| formula | symmetry | case | theory | remark | formation energy [eV] |
|---|---|---|---|---|---|
| CrNbCN | P4/mmm, no. 123 | neutral Cr on the Nb site (CrNb), supercell size: 32 atoms, reference: pure elements | HSE06 hybrid DFT | doubtful: it includes the strain energy of another functional's geometry | 1.26 |
| Mn2Ga2S5 | P-3m1, no. 164 | neutral S monovacancy (VS) (6-fold site), supercell size: 36 atoms, reference: pure elements | HSE06 hybrid DFT | not the ground state; doubtful: it includes the strain energy of another functional's geometry | 3.77 |
| TlHgInCl6 | P312, no. 149 | neutral Li in an interstitial position (Li_i), supercell size: 27 atoms, reference: pure elements | MACE-MPA-0 (machine-learned potential) | - | -2.26 |
| YScGa2N4 | P2/m, no. 10 | neutral Y monovacancy (VY), supercell size: 32 atoms, reference: pure elements | MS-B86bl | doubtful: it includes the strain energy of another functional's geometry | 7.39 |
| In6ReO12 | R-3 | neutral O vacancy (3-fold site), 38-atom cell, from the pure elements | DFT (PBEsol) | - | 3.76 |
| Cs3CoH6 | Fm-3m | neutral Cs vacancy (6-fold site), 30-atom cell, from the pure elements | vdW-DF2 | - | 1.26 |
| Cd5Zn2Se3Te4 | R3m, no. 160 | neutral Zn monovacancy (VZn) (next to 1 Se and 3 Te), supercell size: 42 atoms, reference: pure elements | DFT-LDA | doubtful: it includes the strain energy of another functional's geometry | 2.74 |
| Zr2Co3Si5 | C2/c, no. 15 | neutral Co on the Si site (CoSi) (site 2 of 3), supercell size: 40 atoms, reference: pure elements | DFT (PBEsol) | - | 1.00 |
| ordered MoS0.5SeTe0.5 | P3m1, no. 156 | neutral Te monovacancy (VTe), supercell size: 24 atoms, reference: pure elements | r²SCAN+rVV10 | - | 2.01 |
| HfTa3Si2 | Fmm2, no. 42 | neutral Hf monovacancy (VHf), supercell size: 36 atoms, reference: pure elements | HSE06 hybrid DFT | doubtful: it includes the strain energy of another functional's geometry | 3.72 |
| ordered Ta0.75Nb0.25W | Pmmm, no. 47 | neutral Ta monovacancy (VTa) (site 1 of 2), supercell size: 32 atoms, reference: pure elements | PET-OMAD-S (machine-learned potential) | - | 4.84 |
| ordered In0.6Al0.4As | C2/m, no. 12 | neutral In monovacancy (VIn) (site 2 of 2), supercell size: 30 atoms, reference: pure elements | DFT (PBEsol) | - | 1.44 |
| Na2PbCdCl6 | R3 | neutral Cl vacancy (site 1 of 2), 30-atom cell, from the pure elements | r2SCAN meta-GGA | - | 3.64 |
| KPdH | Cmcm, no. 63 | neutral K monovacancy (VK), supercell size: 36 atoms, reference: pure elements | optB88-vdW | doubtful: it includes the strain energy of another functional's geometry | 2.67 |
| LaAl2Si2 | I4/mmm, no. 139 | neutral La monovacancy (VLa), supercell size: 45 atoms, reference: pure elements | HSE06 hybrid DFT | doubtful: it includes the strain energy of another functional's geometry | 2.81 |
| germanium diselenide (GeSe2) | I-42d, no. 122 | neutral Ge monovacancy (VGe), supercell of 30 atoms, under germanium-rich conditions | HSE06 hybrid DFT | doubtful: it includes the strain energy of another functional's geometry | 2.27 |